## RhB (rhodium monoboride) (space group I4/mmm)
DFT (r2SCAN) results
density of states within about 0.4 eV of the Fermi energy: 0.390 states/eV per atom
maximum zone-centre vibrational frequency of the computational cell: 693.8 1/cm

## HfZrB2 (space group Amm2)
DFT (r2SCAN) results
density of states within about 0.4 eV of the Fermi energy: 0.549 states/eV per atom
maximum zone-centre vibrational frequency of the computational cell: 606.0 1/cm
ΔH_mix relative to HfB (Cmcm) and ZrB (Cmcm): 4.261 meV atom⁻¹

## BaCuSn3 (space group I4mm)
hybrid DFT (HSE06) results
density of states within about 0.4 eV of the Fermi energy: 0.252 states/eV per atom

## HgBi2 (space group P-3m1)
hybrid DFT (HSE06) results
density of states within about 0.4 eV of the Fermi energy: 0.220 states/eV per atom
maximum zone-centre vibrational frequency of the computational cell: 113.5 1/cm